First-principles data

Within HSE06 hybrid DFT, the (110) surface of zinc-blende GaAs (space group F-43m) (8.0 Å film) is found to have an electron affinity (EA) of 3.69 eV. Experiment gives it an electron affinity of 4.05 eV (single crystal, (110) face, cleaved surface).